Simulation summary

r²SCAN run on YNi4Ge in Cccm finished: crystal density = 7.99 g cm⁻³, decomposition energy (negative if stable) = 20 meV/atom, crystal binding energy relative to isolated atoms = 4.90 eV atom⁻¹, density of states at the Fermi level = 0.73 per eV per atom
r2SCAN+rVV10 run on AcAsS in Pnma finished: crystal density = 7.03 g cm⁻³, decomposition energy (negative if stable) = -93 meV/atom, crystal binding energy relative to isolated atoms = 5.25 eV atom⁻¹
r²SCAN run on WAl in P4/nmm finished: crystal density = 11.41 g cm⁻³, decomposition energy (negative if stable) = 27 meV/atom, crystal binding energy relative to isolated atoms = 5.90 eV atom⁻¹, density of states at the Fermi level = 0.40 per eV per atom
r²SCAN run on Y2C3N6 in R-3c finished: crystal density = 2.77 g cm⁻³, decomposition energy (negative if stable) = 6 meV/atom, crystal binding energy relative to isolated atoms = 6.36 eV atom⁻¹